{"formula": "Zn2Cd3S3Te2", "sg": "C2", "xc": "PET-OMAD-S (machine-learned potential)", "volume [Å³ per atom]": 25.5}